{"compound": "Y3AlO6", "space_group": "R-3, #148", "system": "neutral aluminum monovacancy (site 1 of 2), 40-site supercell", "method": "PBEsol+SOC", "cell spin magnetic moment [μ_B]": 2.996, "maximum site-projected spin moment [μ_B]": 0.242, "largest single-atom μ_orb (magnitude) [μ_B]": 0.007}
{"compound": "Cu3Ta2O8", "space_group": "P-1", "method": "SevenNet-0 (machine-learned potential)", "remark": "not the ground state", "cell volume per atom [Å3/atom]": 12}
{"compound": "CrRu3", "space_group": "P63/mmc, #194", "method": "r2SCAN", "density of states N(E) averaged over approximately EF ± 0.4 eV [states/eV per atom]": 1.002}
{"compound": "HfZrTiNi4P4", "space_group": "Pm, #6", "method": "r2SCAN", "average distance between P and its 4 nearest neighbours [angstrom]": 2.316}
{"compound": "VNICl3", "space_group": "P-1, #2", "system": "isolated sheet, 2-layer stack", "method": "r2SCAN+rVV10", "CBM depth below vacuum [eV]": 5.4}
{"compound": "Al8C3N4", "space_group": "R-3m, #166", "system": "sulfur substitutional on nitrogen (site 2 of 2), 1-in-12 replacement", "method": "PBEsol", "energy of substitution [eV]": 2.3}
{"compound": "Sr2Ni3Pd3Sn", "space_group": "P1, #1", "method": "SG4", "cell volume per atom [Å3/atom]": 18}
{"compound": "ZnAl2O4 spinel", "space_group": "Fd-3m", "system": "C substituting for Zn, 1 in 8", "method": "HSE06", "calculated largest eigenvalue gap in the neighborhood of the Fermi level [eV]": 4.156, "calculated highest occupied to lowest unoccupied eigenvalue gap [eV]": 4.156}